formula	method	remark	shortest bond from adsorbate Al to surface Mo [Å]	Al-Br bond length within the adsorbate [Å]
AlBr adsorbed on the Mo(110) surface	rev-vdW-DF2	some starts fell apart, so it may be short-lived	2.63	2.27